Calculations on SnCo₃Ge₂ (space group P6/mmm) with LDA yield a heat of formation of -0.35 eV/atom.